DFT results

NiPt2P6 in Pbca | HSE06 hybrid DFT | calculated smallest valence-to-conduction band separation at the same k-point: 0.85 eV | calculated energy gap including spin-orbit interaction: 0.39 eV